Simulation summary

compound	system	functional	remark	average defect scattering rate of 2 THz phonons from mass contrast alone [ns⁻¹]	average defect scattering rate of 3 THz phonons from mass contrast alone [ns⁻¹]	average defect scattering rate of 4 THz phonons from mass contrast alone [ns⁻¹]	average defect scattering rate of 6 THz phonons from mass contrast alone [ns⁻¹]	average defect scattering rate of 8 THz phonons from mass contrast alone [ns⁻¹]	average defect scattering rate of 12 THz phonons from mass contrast alone [ns⁻¹]
3C-SiC	Al(C), charge +1, 2 unpaired electrons, no free-carrier scattering, 1e20 defects/cm³	PBEsol (partly with r²SCAN force constants) + T-matrix and Boltzmann transport	the same calculation in r2SCAN missed its lab check on dopants that give free carriers; leaves out scattering by the defect's spin or reorientation; rough, as its electronic state depends on the k-points; sensitive to a small gap between the defect's levels	0.022	0.12	0.45	3.6	17	9.2